{"formula": "Al6BAs7", "sg": "R3m, #160", "case": "neutral V_As defect (site 4 of 7), 56-atom cell", "xc": "PBEsol", "calculated HOMO-LUMO energy gap ΔE_HL [eV]": 0.000}